Q: What does RPBE on r2SCAN geometries give for Be-for-Ni substitution in amorphous Ni50Ta50 (mean value over the sites sampled) (remark: not checked against measurements; a learned potential made the glass; only 2 sites gave a value; sites were chosen for an easy hop of the host's atom)?
A: The binding energy to a neighbouring Ni vacancy (positive if they attract) is -0.19 eV and the barrier to hop into a neighbouring Ni vacancy is 1.44 eV.